alpha-GeSe
functional: DFT (LDA)
computed E<sub>g</sub>: 0.62 eV
lab value: band gap 1.16 eV (orthorhombic)

Fe2Mn (space group I4/mmm)
functional: DFT (r2SCAN)
computed E<sub>g</sub>: 0.00 eV

ThAgPO, (100) film, about 8 Å thick (on the ordered crystal's own axes), with Hf for the outermost Th
functional: DFT (LDA)
computed E<sub>g</sub>: 0.20 eV

monoclinic GeSiN<sub>2</sub>O (space group Cm)
functional: DFT-PBEsol
computed E<sub>g</sub>: 3.42 eV

rhombohedral LaYGa<sub>2</sub>O<sub>6</sub> (space group R32)
functional: PBE0@PBE
computed E<sub>g</sub>: 5.82 eV

monoclinic HfSi<sub>2</sub>N<sub>4</sub> (space group Pm)
functional: DFT-PBE
computed E<sub>g</sub>: 2.41 eV

cubic ordered GaSb<sub>0.25</sub>P<sub>0.75</sub> (space group P-43m)
functional: DFT-PBEsol
computed E<sub>g</sub>: 0.33 eV

SrMg<sub>2</sub> Laves phase
functional: DFT (r2SCAN)
computed E<sub>g</sub>: 0.00 eV